Calculated properties

We ran PBE0-D3(BJ) on the gas-phase reaction Ag(OH) → Ag + OH (remark: not checked against measurements) and found that its enthalpy of bond dissociation at 298 K is 218.0 kJ mol⁻¹ and its ΔrS(298 K, 1 bar) is 102 J/(mol K).